Calculated properties

- In2GaAlO6 [P-6m2], on the lattice of Sc2GaAlO6: PBEsol calculated E_g^dir 2.561 eV
- EuMn2Fe2Ge2 [Pmn21]: PBE+U cell parameter a 3.978 angstrom, b 7.033 angstrom, cell length c 7.908 angstrom
- Re3S5Se, 2D form: PBEsol mean nearest-neighbour (NN) spacing 2.380 angstrom, thickness t measured between outermost atomic centres 3.353 angstrom, cell parameter a 3.088 angstrom, b 16.79 angstrom, average distance from the Re site to its 6 nearest neighbors 2.414 angstrom
- Sc3AlN4 [P-43m], +0.75% uniaxial strain along [110]: SevenNet-0+D3(BJ) (machine-learned potential) cell volume per atom 13.3 A^3/atom